{"compound": "tetragonal W9Re", "space_group": "P4/mmm, #123", "method": "DFT-r2SCAN", "volume [Å³/atom]": 15.8}